Simulation summary

The reaction [C6H6N]* + ZnEt2 → Et* + [C6H6N]ZnEt (ZnEt2 = diethylzinc) at a full inhibitor layer of aniline (bound by aniline + OH* → C6H6N* + H2O; 4.2 per nm²), less one molecule per cell, on OH-terminated amorphous HfO$_2$ (6.7 OH nm⁻²) (1.19 nm² surface unit cell) was studied in HSE06-D3(BJ)//r²SCAN+rVV10 (remark: not checked against measurements; one patch of a glass that a learned potential made), where its reaction energy (from the separated reactants to the adsorbed products) equals 0.34 eV and its reaction energy (from the separated reactants to the separated products) equals 1.28 eV.
Within rev-vdW-DF2//r²SCAN+rVV10, the reaction Co(CO)3(NO) → Co(CO)3* + NO* at a full inhibitor layer of butanethiol (bound by BuSH → C4H9S* + ½ H2; 5.6 per nm²) on bare TiN(100) (1.78 nm² cell) (remark: not checked against measurements; other bonds change too; the inhibitors move aside, over an unknown barrier; the reference layer relaxed to a lower form) is found to have a reaction energy (from the separated reactants to the adsorbed products) of 2.59 eV.